DFT results

Task: estimate the r2SCAN+rVV10 result for Cs₆AuI₂Br₃ (C2/m).
Answer: principal component of the electric field gradient at the iodine site -0.95 ×10²¹ V/m², iodine electric field gradient (EFG) asymmetry parameter 0.98, magnitude of the I quadrupole coupling constant 15.9 MHz and maximum iodine nuclear quadrupole resonance (NQR) frequency 4.22 MHz

Q: What does r2SCAN+rVV10 give for C₆N₃S₂F₄ (C2/c)?
A: The first-neighbor distance r(C–N) is 1.31 angstrom, the first-neighbor distance r(C–F) is 1.32 angstrom, the minimum C–C interatomic distance is 1.39 angstrom and the first-neighbor distance r(N–S) is 1.62 angstrom.

Task: estimate the r2SCAN+U result for messelite Ca₂Fe(PO₄)₂·2H₂O.
Answer: net magnetic moment μ 0.00 μ_B/atom

Q: What does r2SCAN meta-GGA give for MoCr₄Al (F4̄3m)?
A: The interband ε_2 at 0.5 eV is 32, the interband ε_2 at 0.75 eV is 20, the interband ε_2 at 1 eV is 25, the interband ε_2 at 1.25 eV is 40, the interband ε_2 at 1.5 eV is 61 and the interband ε_2 at 2 eV is 35.